| crystal | space group | case | functional | remark | change in the rigid work of separation per Bi atom (from the pure crystal's) [eV] | peak traction (in rigid separation, estimated at r2SCAN's peak opening) [GPa] | relative change in the peak traction (from the pure crystal's, estimated at r2SCAN's peak opening) [%] |
|---|---|---|---|---|---|---|---|
| cubic copper | Fm-3m, No. 225 | cleavage fracture on a (111) plane decorated with Bi_Cu substitutional defects, Bi coverage 2.01 atoms nm⁻² or 1 per 9 primitive 1×1 cells, no net cell charge, cleavage through a 2.06 Å interlayer gap | PBEsol on rescaled r²SCAN geometries | not checked against measurements | -1.72 | 20.0 | -15.9 |